First-principles data

- Sc4PtTe (space group Pnma, #62): G₀W₀@r²SCAN hot-electron lifetime at 2 eV (G0W0) 3.24 fs, λ_IMFP of electrons at an energy of 2 eV (G0W0) 0.4 nm, λ_IMFP of electrons at an energy of 5 eV (G0W0) 0.2 nm, hot-hole lifetime at 2 eV (G0W0) 2.3 fs, hole IMFP at 2 eV (G0W0) 0.8 nm
- D019 MoIr3: G₀W₀@r²SCAN hot-electron lifetime at 2 eV (G0W0) 6.3 fs, λ_IMFP of electrons at an energy of 2 eV (G0W0) 2.6 nm, λ_IMFP of electrons at an energy of 5 eV (G0W0) 1.5 nm, hot-hole lifetime at 2 eV (G0W0) 11.6 fs, hole IMFP at 2 eV (G0W0) 4.6 nm
- InZr4N3 (space group P63/mmc): G₀W₀@r²SCAN hot-electron lifetime at 2 eV (G0W0) 7.8 fs, λ_IMFP of electrons at an energy of 2 eV (G0W0) 3.6 nm, λ_IMFP of electrons at an energy of 5 eV (G0W0) 0.5 nm, hot-hole lifetime at 2 eV (G0W0) 6.9 fs, hole IMFP at 2 eV (G0W0) 3.1 nm
- NbMo6 (space group R-3m): G₀W₀@r²SCAN hot-electron lifetime at 2 eV (G0W0) 13.3 fs, λ_IMFP of electrons at an energy of 2 eV (G0W0) 5.3 nm, λ_IMFP of electrons at an energy of 5 eV (G0W0) 1.3 nm, hot-hole lifetime at 2 eV (G0W0) 13.6 fs, hole IMFP at 2 eV (G0W0) 5.9 nm
- MgPdZn2 (space group Fm-3m, #225): G₀W₀@r²SCAN hot-electron lifetime at 2 eV (G0W0) 15.9 fs, λ_IMFP of electrons at an energy of 2 eV (G0W0) 15.3 nm, λ_IMFP of electrons at an energy of 5 eV (G0W0) 3.5 nm, hot-hole lifetime at 2 eV (G0W0) 10.5 fs, hole IMFP at 2 eV (G0W0) 6.4 nm
- SrPdAl4 (space group Pmma, #51), start: r²SCAN: G₀W₀@r²SCAN hot-electron lifetime at 2 eV (G0W0) 8.97 fs, λ_IMFP of electrons at an energy of 2 eV (G0W0) 4.9 nm, hot-hole lifetime at 2 eV (G0W0) 11.2 fs, hole IMFP at 2 eV (G0W0) 6.1 nm, λ_IMFP of electrons at an energy of 5 eV (G0W0) 1.0 nm
- MgB2 (space group I41/amd, #141): G₀W₀@r²SCAN hot-electron lifetime at 2 eV (G0W0) 6.0 fs, λ_IMFP of electrons at an energy of 2 eV (G0W0) 5.7 nm, λ_IMFP of electrons at an energy of 5 eV (G0W0) 2.3 nm, hot-hole lifetime at 2 eV (G0W0) 6.8 fs, hole IMFP at 2 eV (G0W0) 5.2 nm
- Lu2AsTe (space group R-3m, #166): G₀W₀@r²SCAN hot-electron lifetime at 2 eV (G0W0) 6.5 fs, λ_IMFP of electrons at an energy of 2 eV (G0W0) 2.8 nm, λ_IMFP of electrons at an energy of 5 eV (G0W0) 0.8 nm, hot-hole lifetime at 2 eV (G0W0) 21.9 fs, hole IMFP at 2 eV (G0W0) 12.3 nm
- Au5ZnIn (space group Cmcm, #63): G₀W₀@r²SCAN hot-electron lifetime at 2 eV (G0W0) 16.9 fs, λ_IMFP of electrons at an energy of 2 eV (G0W0) 15.1 nm, λ_IMFP of electrons at an energy of 5 eV (G0W0) 3.49 nm, hot-hole lifetime at 2 eV (G0W0) 17.1 fs, hole IMFP at 2 eV (G0W0) 11.4 nm
- NiCu2Zn (space group P4/mmm, #123): G₀W₀@r²SCAN hot-electron lifetime at 2 eV (G0W0) 10.4 fs, λ_IMFP of electrons at an energy of 2 eV (G0W0) 13.9 nm, λ_IMFP of electrons at an energy of 5 eV (G0W0) 2.7 nm, hot-hole lifetime at 2 eV (G0W0) 6.1 fs, hole IMFP at 2 eV (G0W0) 1.0 nm
- Zr3W3N (space group Fd-3m): G₀W₀@r²SCAN hot-electron lifetime at 2 eV (G0W0) 8.9 fs, λ_IMFP of electrons at an energy of 2 eV (G0W0) 1.9 nm, λ_IMFP of electrons at an energy of 5 eV (G0W0) 0.4 nm, hot-hole lifetime at 2 eV (G0W0) 4.6 fs, hole IMFP at 2 eV (G0W0) 0.5 nm
- beta-Ta2H (space group C222): G₀W₀@r²SCAN hot-electron lifetime at 2 eV (G0W0) 9.3 fs, λ_IMFP of electrons at an energy of 2 eV (G0W0) 7.6 nm, λ_IMFP of electrons at an energy of 5 eV (G0W0) 1.1 nm, hot-hole lifetime at 2 eV (G0W0) 4.1 fs, hole IMFP at 2 eV (G0W0) 1.2 nm